ordered Mg0.5Zn0.5O (Pmc21, orthorhombic), element: O by an NMR calculation (GIPAW in r²SCAN-L) -> largest ¹⁷O shielding span Ω 27 ppm